Calculated properties

| crystal | case | functional | remark | result |
|---|---|---|---|---|
| unsupported (011) nanosheet comprising 8 cationic layers of orthorhombic Pca21-HfO₂ | P ∥ c, 4 H₂O(ads) per face and 1 H⁺ transferred (+ face → − face) per 37 Å² cell | r²SCAN+rVV10 | the same calculation in HSE06 missed its lab check; some molecules are loosely bound and turn easily; sensitive to the arrangement of H; the k-mesh can miss a band edge | ionisation potential from the bulk valence band maximum at the positively polarised face 7.12 eV; depth of the bulk valence band maximum below the vacuum level of the negative polar face 5.54 eV |
| free-standing (100) slab of antipolar orthorhombic (Pbca) ZrO₂ with 6 cation layers | 10.1 × 5.3 × 5.1 Å cell setting, each surface with 1 × (2 N in place of 3 O) per 27 Å² cell | one-shot HSE06 on r²SCAN+rVV10 orbitals and geometries | not checked against measurements; the k-mesh can miss a band edge | mean ionization potential (IP) of the top and bottom surfaces 5.83 eV; χ (mean of both faces) 2.33 eV; computed energy gap (counting any surface states) 3.51 eV |
| a free-standing (101) film of 2 cation layers cut from tetragonal (P42/nmc) Hf0.5Zr0.5O2 | indexed on a 3.6 × 3.6 × 5.2 Å cell, Hf and Zr in alternate planes, with 4 × (O replaced by 2 F) on each face per 45 Å² cell | one-shot HSE06 on r²SCAN+rVV10 orbitals and geometries | not checked against measurements; the film left that phase as it relaxed, and what it became depends on the search; the phase may yet survive in DFT; the k-mesh can miss a band edge | mean ionization potential (IP) of the top and bottom surfaces 11.04 eV; χ (mean of both faces) 4.18 eV; computed energy gap (counting any surface states) 6.86 eV |